* Hf<sub>3</sub>Al<sub>3</sub>N [Fd-3m, #227], dilute O-on-N substitution (O<sub>N</sub>): r2SCAN solution enthalpy at the solid solubility limit 0.47 eV, solute misfit volume -0.6 Å³ per solute atom
* NbO [Pm-3m, #221], dilute solid solution of aluminum: r2SCAN (remark: it replaces Nb) solution enthalpy at the solid solubility limit 2.47 eV, solute misfit volume -4.0 Å³ per solute atom
* Ca<sub>2</sub>Pd<sub>5</sub>Cu<sub>2</sub>In [P4/mbm, #127], dilute solid solution of aluminum: r2SCAN (remark: it replaces Cu) solution enthalpy at the solid solubility limit 0.37 eV, solute misfit volume 3.3 Å³ per solute atom
* 1T-TiSe<sub>2</sub>, dilute solid solution of copper: r2SCAN+rVV10 (remark: it replaces Ti) solution enthalpy at the solid solubility limit 1.17 eV, solute misfit volume -1.9 Å³ per solute atom, magnetic moment of the solute atom 0.3 μB
* rock-salt TiN [Fm-3m, #225], dilute Zr-on-Ti substitution (Zr<sub>Ti</sub>): r2SCAN solution enthalpy at the solid solubility limit 0.57 eV, solute misfit volume 5.8 Å³ per solute atom
* B2 RuSi, dilute solid solution of arsenic: r2SCAN (remark: it replaces Si) solution enthalpy at the solid solubility limit 1.19 eV, solute misfit volume 4.2 Å³ per solute atom
* NbSiAs [P4/nmm, #129], dilute solid solution of cobalt: r2SCAN (remark: it replaces Si) solution enthalpy at the solid solubility limit 1.62 eV, solute misfit volume -1.6 Å³ per solute atom, magnetic moment of the solute atom 1.2 μB
* Sr<sub>3</sub>Ir<sub>4</sub>Ga<sub>4</sub> [I-43m, #217], dilute solid solution of niobium: r2SCAN (remark: it replaces Ga) solution enthalpy at the solid solubility limit 1.02 eV, solute misfit volume 7.0 Å³ per solute atom
* DyRu2Si2 [I4/mmm], As as a dilute alloying solute: r2SCAN (remark: it replaces Si) solution enthalpy at the solid solubility limit 0.14 eV, solute misfit volume 1.3 Å³ per solute atom
* Ti6Sn2O [P-3m1], dilute Co solute: r2SCAN (remark: it replaces Ti) solution enthalpy at the solid solubility limit 0.91 eV, solute misfit volume -4.1 Å³ per solute atom, magnetic moment of the solute atom 1.8 μB
* Mg<sub>5</sub>Pd<sub>2</sub> [P6<sub>3</sub>/mmc, #194], dilute solid solution of silicon: r2SCAN (remark: it replaces Mg) solution enthalpy at the solid solubility limit -0.13 eV, solute misfit volume -11.1 Å³ per solute atom
* lautite (CuAsS) [Pnma, #62], dilute solid solution of aluminum: r2SCAN (remark: it replaces As) solution enthalpy at the solid solubility limit 2.03 eV, solute misfit volume -0.9 Å³ per solute atom